formula  space group  system  experiment  theory  remark  result
Li2TaSbO6  P4/m  at 3 GPa  -  DFT-PBE  -  a 5.374 Å; unit cell dimension c 3.926 Å; mass per unit volume 6.043 g/cm3; average nearest-neighbor distance ⟨dNN⟩ 2.053 Å; distance from oxygen to the closest atom in its first coordination shell 1.963 Å; longest O bond length in the first coordination shell 1.983 Å
HfSiO4  Cmmm  -  HfSiO4 (hafnon (zircon structure), I41/amd): formation enthalpy = -2050.6 kJ/mol (298 K, drop solution calorimetry)  DFT-PBE  doubtful: it includes the strain energy of another functional's geometry  enthalpy of formation -2.85 eV atom⁻¹
BaSr2Hf3O9  P-3m1  -  -  hybrid DFT (HSE06)  -  theoretical lowest direct bandgap 5.488 eV
ordered Sn0.125Si0.375Ge0.5  Cm  ε_biax = +1.5% in the (100) plane  -  PET-OMat-S (machine-learned potential)  -  volume per atom 24.4 Å³/atom
LiLaI4  Pmc2_1  -  -  PET-MAD-S 1.6 (machine-learned potential)  without LO-TO splitting  ω_max(Γ) 256 cm⁻¹
NiAg3  I4/mmm  -  -  EAM (force field)  -  softest optical mode frequency at q = 0 (negative if unstable) 115.5 cm⁻¹
ordered Hf0.5Ti0.5S2  I-4m2  -  -  PET-OMat-S (machine-learned potential)  -  softest optical mode frequency at q = 0 (negative if unstable) -146.1 cm⁻¹
Fe2SbTe  P-6m2  +1.6% uniaxial strain along [0001], other dimensions held  -  hybrid DFT (HSE06)  -  largest atomic spin magnetic moment 2.544 μB
NaPd3  I4/mmm  -  -  DFT-PBE  -  N(E) within ~0.2 eV of EF 1.139 states/eV per atom; Fermi velocity averaged over the Fermi surface 2.184 10⁵ m/s
InSbSe2Te  R3m  -  -  PBE+D3(BJ)  doubtful: the gap is so narrow that the bands may be inverted  me* 0.21 m_e
Ni4ZnO5  Immm  ε_biax = +2% in the (001) plane  -  DFT-PBE  -  theoretical band gap Eg 0.00 eV
ordered InSe0.5S0.5  P2_1/m  -  -  DFT (LDA)  -  theoretical band gap Eg 0.55 eV